Calculated properties

compound	space group	method	remark	result
GdSiTe$_3$	#148	r2SCAN+rVV10	-	energy separation to the next valence band of the same spin 0.00 eV
Rb$_2$Yb$_2$SbAs	#99	r2SCAN+rVV10	-	conduction-band density-of-states effective mass 0.82 mₑ; effective conduction band density of states (300 K) 1.9e+19 cm^-3; energy difference between the first and second conduction bands 0.15 eV; energy separation ΔE to the next valence band 0.00 eV
Ca$_3$PtIn$_3$Ge$_2$	#189	r2SCAN	-	wavelength of the reflectance dip 390 nm; reflectivity at the dip 46 %
RbPt$_2$S$_3$	#166	r2SCAN	-	elastic stiffness constant C$_{11}$ 97.5 GPa; elastic stiffness constant C$_{12}$ 32.9 GPa; elastic stiffness constant C$_{13}$ 17.2 GPa; elastic stiffness constant C$_{33}$ 37.6 GPa; elastic stiffness constant C$_{44}$ 8.0 GPa; elastic stiffness constant C$_{14}$ -1.8 GPa
CuCoPtS$_4$	#74	r2SCAN	-	V$_{zz}$ at the Cu nucleus 0.41 ×10²¹ V/m²; η of the EFG at Cu 0.93; absolute value of the nuclear quadrupole coupling constant of copper 2.17 MHz; position of the highest-frequency peak in the copper NQR spectrum 1.23 MHz; V$_{zz}$ at the Co nucleus -3.38 ×10²¹ V/m²; η of the EFG at Co 0.32
CsTeSe$_3$	#14	r2SCAN+rVV10	-	computed minimum direct band gap with spin-orbit coupling 1.10 eV
Ba$_2$Au$_4$InSi$_3$	#115	r2SCAN	-	absorptive part of the interband relative permittivity at 3 eV 10; absorptive part of the interband relative permittivity at 5 eV 6.5
PbC$_{12}$N$_4$H$_{10}$Cl$_2$	#2	r2SCAN+rVV10	-	hole density-of-states effective mass 6.2 mₑ; effective DOS N$_v$ (T = 300 K) 3.8e+20 cm^-3; energy separation ΔE to the next valence band 0.22 eV
In3Ga3Sn	R-3	r2SCAN	-	V$_{zz}$ at the In nucleus 4.74 ×10²¹ V/m²; η of the EFG at In 0.43; absolute value of the nuclear quadrupole coupling constant of indium 88.6 MHz; position of the highest-frequency peak in the indium NQR spectrum 14.5 MHz; V$_{zz}$ at the Ga nucleus 3.60 ×10²¹ V/m²; η of the EFG at Ga 0.40
ordered Rb0.25Li0.75ZnF3	Im-3, no. 204	r2SCAN	-	enthalpy of formation -2.78 eV atom⁻¹
C$_{16}$H$_{14}$Br$_2$N$_2$	#14	HSE06	-	computed E$_g$^dir 4.06 eV; computed E$_g$ (with SOC) 4.05 eV
SrTeO3	P21/c	r2SCAN shifted to the HSE06 gap	-	long-wavelength index of refraction 1.89; ε$_∞$ 3.56; real part of the complex refractive index at 589 nm 1.93; birefringence Δn at long wavelengths 0.125; birefringence Δn at 589 nm 0.137; Abbe number 31
Ce2Ni3CuSi4	P-4m2	r2SCAN	-	enthalpy of formation -0.77 eV atom⁻¹
Mg$_2$Mn$_3$O$_8$	#160	r2SCAN+U	-	mean Mn spin magnetic moment including the spin polarization it induces 3 μ_B
CaLaAuGa	#216	r2SCAN	-	reflectance at 450 nm 62 %; reflectance at 550 nm 63 %; reflectance at 633 nm 61 %; reflectance at 650 nm 60 %
Y$_5$CoSb$_2$	#62	r2SCAN+rVV10	-	enthalpy of formation -0.79 eV atom⁻¹
Ba$_2$ScMoO$_6$	#139	r2SCAN+U	-	distance to the convex hull 0.0 meV atom⁻¹; density ρ 6.16 g/cm^3
Y$_4$PdAl	#216	r2SCAN	metallic, and in good metals electrons carry most of the heat	κ$_{el}$ at 300 K from the Wiedemann–Franz relation 3.1 W/(m K); B/G 2.28; P-wave velocity V$_P$ 4.40 km/s; v$_t$ 2.31 km/s; average sound speed v$_{avg}$ 2.59 km/s; Debye temperature (Θ$_D$) 259 K; minimum lattice contribution to the thermal conductivity 0.57 W/(m K)
C14H9Cl3N2	P-1	r2SCAN+rVV10	-	m$_h$* (∥ b) 2.8 mₑ; hole effective mass at 16° from the normal to the ab plane 22 mₑ
YZnGa$_3$	#5	r2SCAN	elastically unstable	elastic stiffness constant C$_{46}$ -31.9 GPa
Ba$_2$InSbTe$_5$	#62	r2SCAN+rVV10	-	conduction-band density-of-states effective mass 0.24 mₑ; effective conduction band density of states (300 K) 2.9e+18 cm^-3; energy difference between the first and second conduction bands 0.14 eV; hole eff. mass 0.58 mₑ; hole density-of-states effective mass 1.5 mₑ; effective DOS N$_v$ (T = 300 K) 4.6e+19 cm^-3
Sc2PdGa	Fm-3m	r2SCAN	-	ω$_p$ 5.40 eV; root-mean-square Fermi velocity 5.96 ×10⁵ m/s; bulk resistivity × electron mean free path 10.4 ×10⁻¹⁶ Ω m²
LiCa$_2$RuO$_6$	#14	r2SCAN	-	absolute value of the nuclear quadrupole coupling constant of calcium 1.74 MHz; position of the highest-frequency peak in the calcium NQR spectrum 0.368 MHz; V$_{zz}$ at the Ru nucleus 3.55 ×10²¹ V/m²; η of the EFG at Ru 0.41; absolute value of the nuclear quadrupole coupling constant of ruthenium 39.4 MHz; position of the highest-frequency peak in the ruthenium NQR spectrum 11.5 MHz
KCe$_2$Br$_8$	#2	r2SCAN+U	-	computed full band gap of the gapped spin channel 2.02 eV